Calculated properties

According to r2SCAN, Y3AlO6 in R3 (remark: doubtful) has a reciprocal of the direction-averaged inverse hole effective mass of 2.241 mₑ.